- TiSi2 (titanium silicide) [Fddd], vacancy-assisted Pt migration, on Si's site, paired with a vacancy of Si, axes a < b < c: optB86b-vdW on r2SCAN geometries (remark: not checked against measurements; an upper bound; activation energies built on it missed their lab check) migration energy along [1-10] 1.13 eV, upper limit on the migration energy for diffusion in all three dimensions 1.22 eV, highest saddle-point energy for solute jumps, relative to the most stable solute–vacancy pair 0.77 eV
- Ni3Si (nickel silicide) [Pm-3m], complex of one Ni atom on an Si site and one Si vacancy: RPBE (remark: the same calculation in r2SCAN missed its lab check on diffusion in compounds; uses lower magnetic states in which it wasn't relaxed) diffusion barrier 1.67 eV, diffusion activation energy Q, E_f + E_m, stoichiometric composition at 300 °C 4.58 eV, E_m relative to the lowest metastable minimum on the path 1.57 eV
- CoSi2 [Fm-3m], Co on Si's site paired with one Si vacancy: RPBE (remark: the same calculation in r2SCAN missed its lab check on diffusion in compounds; its lowest form is 2 × Si vacancy plus Co interstitial; a lower path may exist) diffusion barrier 1.76 eV, diffusion activation energy Q, E_f + E_m, stoichiometric composition at 300 °C 5.65 eV, E_TS with the unreconstructed defect as the energy zero 1.43 eV
- diffusion of the Al self-interstitial in bulk Al3Sc: RPBE (remark: the same calculation in r2SCAN missed its lab check) migration barrier E_m 0.05 eV
- zinc-blende AlAs, interstitial H diffusion, path: the lowest for long-range travel, charge +1: HSE06 (remark: not checked against measurements) diffusion barrier 0.56 eV, pressure derivative of the migration barrier, dE_m/dP -7.1 Å^3, minimum ∂E_m/∂ε_biax over orientations, (001) plane, tensile strain positive 19 meV/%, dE_m/dε for in-plane biaxial strain, (001) plane (ε > 0 in tension, max. over orientations) 66 meV/%, minimum strain derivative of the migration barrier over orientations, uniaxial stress along [110] (tensile strain positive) 6 meV/%, highest change in migration barrier per unit tensile strain over all orientations, uniaxial stress along [110] 59 meV/%
- Ni-Al compound NiAl [Pm-3m], vacancy-assisted Fe migration, on Al's site, paired with a vacancy of Al: r²SCAN (remark: not checked against measurements; activation energies built on it missed their lab check) migration barrier in all three dimensions 2.22 eV, highest saddle-point energy for solute jumps, relative to the most stable solute–vacancy pair 2.22 eV
- TiB2 (titanium boride) [P6/mmm], vacancy-assisted Si migration, on Ti's site, paired with a vacancy of Ti: PBEsol on r2SCAN geometries (remark: not checked against measurements; an upper bound; activation energies built on it missed their lab check) migration energy in the (001) plane 5.00 eV, upper limit on the migration energy for diffusion in all three dimensions 9.13 eV, highest saddle-point energy for solute jumps, relative to the most stable solute–vacancy pair 0.30 eV
- Ta2C (tantalum carbide) [P-3m1], interstitial Cu diffusion: optB86b-vdW on r2SCAN geometries (remark: not checked against measurements) migration energy in the (001) plane 3.17 eV, upper limit on the migration energy for diffusion in all three dimensions 4.36 eV, E_sol of Cu at the highest saddle point (μ_Cu = E_bulk) 7.27 eV
- MnP-type NiSi [Pnma], vacancy-assisted diffusion of substitutional As on Si sites, path: the lowest for long-range travel along one line: RPBE (remark: not checked against measurements) diffusion barrier 1.39 eV, pressure derivative of the migration barrier, dE_m/dP 5.3 Å^3, strain derivative of the migration barrier for biaxial strain in the (001) plane (tensile positive) -70 meV/%, strain sensitivity of the diffusion (migration) barrier, ∂E_m/∂ε, uniaxial stress along [100], tension positive -50 meV/%
- 4H-SiC, interstitial N diffusion, path: the lowest for long-range travel within one plane, charge -1: HSE06 (remark: not checked against measurements) diffusion barrier 2.68 eV
- monoclinic ZrO2 [P21/c], He migration by the interstitial mechanism, path: the lowest for long-range travel within one plane, charge 0: HSE06 (remark: not checked against measurements) diffusion barrier 1.59 eV, pressure derivative of the migration barrier, dE_m/dP 4.9 Å^3, strain derivative of the migration barrier for biaxial strain in the (001) plane (tensile positive) -83 meV/%, strain sensitivity of the diffusion (migration) barrier, ∂E_m/∂ε, uniaxial stress along [100], tension positive -52 meV/%
- adatom of silicon on the Si-terminated (10-11) facet of VSi2 (C40), top atoms shifted to the lowest form found in the cut's own cell: RPBE (remark: the same calculation in r2SCAN missed its lab check on pure metals' adatoms; uses lower magnetic states in which it wasn't relaxed; this form of the face wouldn't be stable in equilibrium) migration barrier along [010] 0.57 eV
- diffusion of the O vacancy along the (10-14) twin boundary in corundum Al2O3, charge +2: r²SCAN (remark: not checked against measurements; no finite-size charge correction; the two grains differ in potential) migration barrier along [-12-10] 1.04 eV, migration barrier along [-2021] 0.90 eV, minimum migration barrier over directions, relative to the bulk value -0.98 eV
- Rh [Fm-3m], vacancy-assisted W migration, on Rh's site, paired with a vacancy of Rh: RPBE on r2SCAN geometries (remark: not checked against measurements) migration barrier in all three dimensions 2.10 eV, highest saddle-point energy for solute jumps, relative to the most stable solute–vacancy pair 2.10 eV, E_b(solute–vacancy), with E_b > 0 for attraction -0.03 eV
- Zr-Al compound Zr4Al3 [P6/mmm], missing Zr atom: r²SCAN (remark: this method missed its lab check on diffusion in compounds; uses lower magnetic states in which it wasn't relaxed) activation energy for migration along [001] 0.32 eV, c-axis diffusion activation energy Q, E_f + E_m, stoichiometric composition at 300 °C 2.63 eV
- Mo2C (molybdenum carbide) [Pbcn], Mo vacancy diffusion, self-diffusion, axes a < c < b: PBEsol on r2SCAN geometries (remark: not checked against measurements; activation energies built on it missed their lab check) migration energy in the (010) plane 2.64 eV, upper limit on the migration energy for diffusion in all three dimensions 2.72 eV
- MoSi2 (molybdenum silicide) [I4/mmm], vacancy-assisted Cu migration, on Mo's site, paired with a vacancy of Mo: r²SCAN (remark: not checked against measurements; an upper bound; activation energies built on it missed their lab check) migration energy in the (001) plane 6.31 eV, upper limit on the migration energy for diffusion in all three dimensions 6.82 eV, highest saddle-point energy for solute jumps, relative to the most stable solute–vacancy pair 2.59 eV
- TiC (titanium carbide) [Fm-3m], vacancy-assisted Au migration, on C's site, paired with a vacancy of C: optB86b-vdW on r2SCAN geometries (remark: not checked against measurements; activation energies built on it missed their lab check) migration barrier in all three dimensions 3.12 eV, highest saddle-point energy for solute jumps, relative to the most stable solute–vacancy pair 1.73 eV
- Ta2N (tantalum nitride) [P-31m], Ta vacancy diffusion, self-diffusion: optB86b-vdW on r2SCAN geometries (remark: not checked against measurements; activation energies built on it missed their lab check) migration energy in the (001) plane 3.56 eV, upper limit on the migration energy for diffusion in all three dimensions 4.22 eV
- Ta vacancy on Si-terminated C40 TaSi2(10-12), ideal cut, lowest-energy termination: RPBE (remark: the same calculation in r2SCAN missed its lab check on pure metals' adatoms; a lower path may exist; uses lower magnetic states in which it wasn't relaxed; this ideal face wouldn't be stable in equilibrium) migration barrier along [010] 3.38 eV, diffusion activation energy Q = E_f + E_m along [010], stoichiometric crystal at 300 °C 4.55 eV
- hexagonal close-packed Ru, vacancy-assisted diffusion of substitutional Zr on Ru sites, path: the lowest for long-range travel: r²SCAN diffusion barrier 2.60 eV
- rutile GeO2, interstitial Cu diffusion, path: the lowest for long-range travel along one line, charge +2: HSE06 (remark: not checked against measurements) diffusion barrier 0.39 eV, pressure derivative of the migration barrier, dE_m/dP 0.7 Å^3
- θ-TaN [P-6m2], C migration by the interstitial mechanism, path: the lowest for long-range travel: RPBE (remark: a doubtful electronic state; not checked against measurements) diffusion barrier 2.66 eV
- the Zr vacancy on Al-terminated L12 Al3Zr(110), ideal cut, lowest-energy termination: PBEsol (remark: the same calculation in r2SCAN missed its lab check on pure metals' adatoms; a lower path may exist) migration barrier along [001] 2.71 eV, diffusion activation energy Q = E_f + E_m along [001], stoichiometric crystal at 300 °C 4.17 eV